Simulation summary

r2SCAN+D3(BJ) gives Sb2Si3S9 in P63/m (+1% biaxial strain in the (0001) plane) a volume per atom of 25.8 Å³/atom.